DFT results

HSE06 hybrid DFT gives C on O's site next to N on O's site in α-Al2O3 (R-3c) (charge +1, spin 1, about C1 symmetry, nucleus: O with 4 Al at 1.84 to 2.00 Å, 2.74 Å from the atom with the most spin) (remark: the ground state is unsure) an isotropic ¹⁷O HFCC of -9.12 MHz, an anisotropic ¹⁷O hyperfine coupling constant b (A∥ = a + 2b) of -2.93 MHz, a ¹⁷O quadrupole coupling constant of 2.41 MHz, an EFG asymmetry parameter η of 0.30, a Voronoi spin population of the atom of 0.033 electrons and a s-orbital spin population in the atom's PAW sphere of 0.002 electrons.